r2SCAN predicts that SrThB4C4 (P4/m) (no spin) has a calculated band gap of 0.00 eV.
r2SCAN predicts that Cd2B2O5 (Pc) has a magnetic moment of 0.00 μB/atom.
r2SCAN linear response, Monte Carlo predicts that cubic perovskite CoRbF$_{3}$ has a Néel temperature by linear response of 188 K. Experiment gives it a Néel temperature of 98 K.
r2SCAN+rVV10 predicts that Zn$_{4}$KAs$_{3}$ (R3m) has a volume of 21.7 Å³/atom.
r2SCAN gives TiTbSi (P4/nmm) a density of 6.26 g/cm³ and a states at Fermi level of 0.42 per eV per atom.
r2SCAN gives Pd$_{6}$ThCa (Fm$\bar{3}$m) a formation energy of -0.81 eV/atom.
G0W0@r2SCAN gives M-fergusonite erbium niobate (remark: 4f levels left out) a least direct gap by G0W0 from r2SCAN of 5.91 eV and an excess of the least direct gap over the band gap by G0W0 from r2SCAN of 0.15 eV.
r2SCAN gives Nb$_{2}$P$_{5}$ (C2/m) a magnetic moment of 0.00 μB/atom.
r2SCAN+rVV10 gives K2FeGaO4 (potassium iron gallium oxide) (P1, #1) a formation energy of -1.95 eV/atom.
the learned potential PET-MAD, at its own relaxed structure and not DFT's predicts that ZrIr2B2 (Fddd) has a volume, as a learned potential alone relaxes it of 13.82 Å³ per atom, a formation energy, as a learned potential alone relaxes it of -0.651 eV per atom and an energy above rivals, as a learned potential alone relaxes it of 141 meV per atom.
r2SCAN gives SnPbCs$_{2}$I$_{6}$ (Fm$\bar{3}$m) a density of 4.53 g/cm³, an energy above competing phases of 29 meV/atom and a cohesive energy of 2.61 eV/atom.
PBE gives InNi$_{2}$Se$_{3}$ (R$\bar{3}$m) a calculated band gap of 0.00 eV.
HSE06 under pressure (with r2SCAN+rVV10's cells and pressures) gives Cs$_{3}$SeS$_{2}$ (P$\bar{6}$2m) a HSE06 gap's slope with the logarithm of the volume of 2.66 eV and a least direct HSE06 gap's slope with the logarithm of the volume of 1.02 eV.
HSE06+D3 predicts that TiSCl (Pmmn) has a calculated least direct gap of 1.36 eV and a density of 3.19 g/cm³.
r2SCAN gives PtIrNiFe$_{2}$ (R3m) a formation energy of -0.12 eV/atom.
PBE predicts that YSe$_{2}$ (P4/nmm) has a magnetic moment of 0.00 μB/atom.
r2SCAN+rVV10 gives HgTl$_{2}$Se$_{4}$ (I$\bar{4}$) a magnetic moment of 0.00 μB/atom.
r2SCAN predicts that ThHoAsS (P4/mmm) has a density of 8.75 g/cm³, an energy above competing phases of 41 meV/atom and a states at Fermi level of 0.52 per eV per atom.
r2SCAN linear response predicts that CoCaBaN$_{2}$ (C2/m) has a magnon speed by linear response of 30.0 km/s.
r2SCAN predicts that TaBaSbO$_{6}$ (P$\bar{6}$c2) has a density of 6.27 g/cm³ and a cohesive energy of 5.93 eV/atom.
r2SCAN predicts that PdKRb (F$\bar{4}$3m) has a magnetic moment of 0.00 μB/atom.
PBE gives ZrRuTe (F-43m) a volume of 21.0 Å³/atom.
HSE06 gives SnBaTl$_{4}$Te$_{4}$ (P2/m) a calculated band gap of 1.06 eV.
r2SCAN+rVV10 predicts that ZnMg$_{4}$CaP$_{4}$ (P3m1) has a magnetic moment of 0.00 μB/atom.